Simulation summary

tetragonal Gd2Zn2In (space group P4/mbm), using the Gd2Cu2In cell parameters by HSE12s => density of states within about 0.2 eV of the Fermi level 0.505 states/eV per atom, spin polarisation near the Fermi level -4.42 %, largest spin moment on one atom 7.299 μB
monoclinic Pt3Si, under biaxial strain of -2% in the (100) plane by HSE06 => computed band gap 0.00 eV
hexagonal HfCuSn (space group P63mc) by LDA (remark: doubtful: the k-mesh, or the interpolation on it, may be too coarse) => density of states within about 0.2 eV of the Fermi level 0.388 states/eV per atom
TiO2(B) (space group C2/m) by GFN1-xTB (tight binding) (remark: doubtful) => mean electron mass 2.44 m_e; vs lab value: TiO2 (anatase, I41/amd): electron mass = 1 m_e (single crystal)
monoclinic C26H8F4N4S2 (space group P21/c), 1.5 GPa by HSE06+D3 => longest distance from N to its first shell of neighbours 1.156 Å, change in volume -9.589 %
orthorhombic Ca3AlNSb2 (space group Immm) by HSE06 (remark: doubtful: it includes the strain energy of another functional's geometry) => energy of formation -0.92 eV/atom
hexagonal ScAl3C3 (space group P63/mmc) by GW (G0W0 from HSE06) => computed smallest direct gap 2.486 eV
Ta2Co6B (space group Fm-3m), no spin by PBEsol => density of states within about 0.2 eV of the Fermi level 0.772 states/eV per atom, energy relative to the ferromagnetic start 1.41 meV per Co atom